*CH2NH2 → *CHNH2 + *H on RuAl(100) (Al-terminated); r2SCAN+rVV10//rev-vdW-DF2 (remark: the same calculation in rev-vdW-DF2 missed its lab check); forward activation barrier from the adsorbed reactant 1.82 eV